Simulation summary

Crystal & System & Functional & Remark & Result \\
\hline
InGaZnO4 in a low-density amorphous state at 5.24 g/cm³ & O vacancy holding one H (charge 0; as H on metal; the missing O was bonded to 2 In, 1 Ga and 1 Zn; nearest metals Zn at 1.7 Å, Ga at 1.9 Å, In at 2.3 Å, In at 2.6 Å and In at 3.9 Å) & LAK on r2SCAN geometries & not checked against measurements; a learned potential made the glass; this form is never the stable one in HSE06 & square root of the second central moment of the full EPR spectrum due to In, Ga and H hyperfine interactions 80.9 mT; square root of the second central moment of the full EPR spectrum due to In, Ga and H hyperfine interactions without the nucleus contributing most 46.6 mT; normalized participation ratio of the spin density (~170-atom cell) 0.046 \\
amorphous In-Ga-Zn-O (In:Ga:Zn = 1:1:4) & O vacancy holding one H (charge 0; as H on metal; the missing O was bonded to 1 In and 2 Zn; nearest metals Zn at 1.6 Å, In at 2.1 Å, In at 2.5 Å, Ga at 3.0 Å and Zn at 3.0 Å) & HSE06 on r2SCAN geometries & not checked against measurements; a learned potential made the glass; this form is never the stable one in HSE06 & square root of the second central moment of the full EPR spectrum due to In, Ga and H hyperfine interactions 748.6 mT; square root of the second central moment of the full EPR spectrum due to In, Ga and H hyperfine interactions without the nucleus contributing most 2.8 mT; normalized participation ratio of the spin density (~160-atom cell) 0.023 \\
amorphous In-Ga-Zn-O (In:Ga:Zn = 1:2:1) & O vacancy with one H 3.8 Å away (charge 0; as H on metal; the missing O was bonded to 1 In and 2 Ga; the metals nearest to the vacant site are In at 1.5 Å, Ga at 1.8 Å, Zn at 2.3 Å, Ga at 2.8 Å and Zn at 3.7 Å) & HSE06 on r2SCAN geometries & not checked against measurements; a learned potential made the glass; this form is never the stable one in HSE06 & square root of the second central moment of the full EPR spectrum due to In, Ga and H hyperfine interactions 333.4 mT; square root of the second central moment of the full EPR spectrum due to In, Ga and H hyperfine interactions without the nucleus contributing most 19.1 mT; normalized participation ratio of the spin density (~170-atom cell) 0.044 \\
amorphous Ga-Zn oxide (Ga:Zn = 1:2) & O vacancy holding one H (charge 0; as H on metal; the missing O was bonded to 1 Ga and 2 Zn; nearest metals Zn at 1.7 Å, Ga at 1.9 Å, Zn at 2.3 Å, Zn at 3.2 Å and Zn at 3.4 Å) & LAK on r2SCAN geometries & not checked against measurements; a learned potential made the glass; it may ionize in a larger cell; this form is never the stable one in HSE06 & square root of the second central moment of the full EPR spectrum due to In, Ga and H hyperfine interactions 83.8 mT; square root of the second central moment of the full EPR spectrum due to In, Ga and H hyperfine interactions without the nucleus contributing most 3.0 mT; normalized participation ratio of the spin density (~160-atom cell) 0.039 \\
amorphous In-Ga-Zn-O (In:Ga:Zn = 3:1:2) & O vacancy holding one H (charge 0; as H on metal; the missing O was bonded to 2 In and 1 Ga; nearest metals Ga at 1.8 Å, In at 2.4 Å, In at 2.5 Å, Ga at 3.1 Å and Zn at 3.2 Å) & LAK on r2SCAN geometries & not checked against measurements; a learned potential made the glass; it may ionize in a larger cell; this form is never the stable one in HSE06 & square root of the second central moment of the full EPR spectrum due to In, Ga and H hyperfine interactions 746.5 mT; square root of the second central moment of the full EPR spectrum due to In, Ga and H hyperfine interactions without the nucleus contributing most 16.3 mT; normalized participation ratio of the spin density (~170-atom cell) 0.028 \\
amorphous In-Ga-Zn-O (In:Ga:Zn = 2:1:1) & O vacancy holding one H (charge 0; with one electron trapped on metals) & LAK on r2SCAN geometries & not checked against measurements; a learned potential made the glass; such forms are almost never the stable ones; some sites may ionize in a larger cell; some sites ionize in HSE06; some sites have a separate and much higher structure than the next lower charge's & square root of the second central moment of the full In, Ga and H EPR hyperfine pattern (mean over 12 sites) 272.0 mT; rms width of the whole ESR spectrum from In, Ga and H hyperfine splittings (smallest of 12 sites) 42.6 mT; greatest overall electron spin resonance rms line width due to In, Ga and H hyperfine structure among 12 sites 787.5 mT; 1σ scatter over 12 sites in the square root of the second central moment of the full ESR spectrum from In, Ga and H hyperfine splittings 221.4 mT \\
a-Ga-Zn-O (cation ratio Ga:Zn = 1:5) & O vacancy holding one H (charge 0; as H on metal; the missing O was bonded to 1 Ga and 2 Zn; nearest metals Zn at 1.8 Å, Zn at 2.1 Å, Zn at 2.7 Å, Ga at 2.7 Å and Zn at 2.8 Å) & HSE06 on r2SCAN geometries & not checked against measurements; a learned potential made the glass; this form is never the stable one in HSE06 & square root of the second central moment of the full EPR spectrum due to In, Ga and H hyperfine interactions 35.2 mT; square root of the second central moment of the full EPR spectrum due to In, Ga and H hyperfine interactions without the nucleus contributing most 1.1 mT; normalized participation ratio of the spin density (~150-atom cell) 0.047 \\